First-principles data

We ran r²SCAN shifted to the HSE06 gap on RbLa(SO₄)₂ [P2/c] and found that its direct absorption edge (α = 1 μm⁻¹) is 7.60 eV, its calculated absorption onset energy minus bandgap is 0.04 eV, its direct absorption edge (α = 10 μm⁻¹) is 7.71 eV, its direct optical absorption coefficient α at λ = 589 nm is 0.00 per μm and its η_max of an ideal 0.5 μm thick solar cell (direct transitions only) is 0.0 %.